First-principles data

Calculations on orthorhombic MnTi7O16 in Pmm2 with r2SCAN meta-GGA (remark: the magnetic order is undecided) yield a largest site-resolved magnetic moment of 2.49 Bohr magnetons, a saturation magnetization of 0.13 T and a FM stabilisation energy against the most favourable competing order of 0.0 meV per magnetic atom.
With r2SCAN meta-GGA, we obtain for trigonal Ni3Pt13Cu2 in P-31m a largest site-resolved magnetic moment of 1.14 Bohr magnetons, a saturation magnetization of 0.20 T, an absolute spin polarisation at the Fermi level of 8 % and a FM stabilisation energy against the most favourable competing order of 16 meV per magnetic atom.
Calculations on monoclinic ThPaSe4 in P2/m with r2SCAN+D4 yield a largest site-resolved magnetic moment of 0.97 Bohr magnetons, a saturation magnetization of 0.00 T and a FM stabilisation energy against the most favourable competing order of -177 meV per magnetic atom.
Calculations on tetragonal Zr2FeH5 in P4/ncc with r2SCAN meta-GGA yield a largest site-resolved magnetic moment of 1.64 Bohr magnetons, a saturation magnetization of 0.00 T, an absolute spin polarisation at the Fermi level of 0.00 % and a FM stabilisation energy against the most favourable competing order of -66 meV per magnetic atom.
With r2SCAN meta-GGA, we obtain for tetragonal Ti2ZnSb3 in P-4m2 (remark: the magnetic order is undecided) a largest site-resolved magnetic moment of 0.24 Bohr magnetons and a FM stabilisation energy against the most favourable competing order of -2 meV per magnetic atom.
With r2SCAN meta-GGA, we obtain for rhombohedral Mn3Fe3Si2 in R3m (remark: the magnetic order is undecided) a largest site-resolved magnetic moment of 3.01 Bohr magnetons, a saturation magnetization of 0.00 T, an absolute spin polarisation at the Fermi level of 0.00 % and a FM stabilisation energy against the most favourable competing order of -2 meV per magnetic atom.
With r2SCAN+U, we obtain for orthorhombic Fe2RhBO6 in Pnma a largest site-resolved magnetic moment of 3.82 Bohr magnetons, a saturation magnetization of 0.00 T and a FM stabilisation energy against the most favourable competing order of -57 meV per magnetic atom.